Simulation summary

crystal  case  theory  remark  result
As-vacancy defect close to the Al$_2$O$_3$-on-GaAs(001) interface (GaAs termination: Ga)  4.7 Å into the GaAs from interface 1, the upper cation-terminated (001) face of GaAs against Al2O3, at a site bonded to 4 Ga  HSE06  one site in one model; a metastable level; a nearby site is lower; a lower state of another sort isn't counted; this method missed its lab check  (+3/+2) charge transition level above the VBM of GaAs 0.07 eV; E$_C$ − E$_t$ (+3/+2, GaAs) 1.18 eV; ε(+3/+2) − E$_{VBM}$, a-Al$_2$O$_3$ 2.82 eV; separation between the amorphous Al$_2$O$_3$ conduction-band edge and the +3/+2 trap level, E$_C$ − E$_t$ 2.62 eV
vacancy on the Ga site near the interface of HfO$_2$ and GaAs (110)  3.3 Å into the GaAs from interface 2, the lower (110) face of GaAs against HfO2, at a site bonded to 4 As  HISS  one site in one model; one charge is only metastable; the defect moves or rebonds away from this site; includes a wider rearrangement of the stack; not converged with the cell's size; the same calculation in HSE06 missed its lab check  (+2/+1) charge transition level above the VBM of GaAs -0.01 eV